Simulation summary

crystal & system & theory & remark & initial-state O 1s core-level shift (CLS) from the mean O binding energy in the defect-free film [eV] & initial-state chemical shift of the O 1s XPS binding energy from the same atom's defect-free value [eV] \\
\hline
amorphous InGaZnO4 of low density (4.75 g/cm³) & O atom (bonded to 1 In, 1 Ga and 2 Zn; 3.30 Å from the defect) at interstitial H (charge -1; as H on metal; nearest metals Ga at 1.7 Å, Zn at 1.7 Å, Zn at 3.4 Å, In at 3.6 Å and Zn at 3.6 Å) & r²SCAN & not checked against measurements; a learned potential made the glass; usually not the lowest form at this charge; without the cell's charged background, about 0.2 eV higher per unit of positive charge; with the core hole its sign may differ & 0.14 & -0.15 \\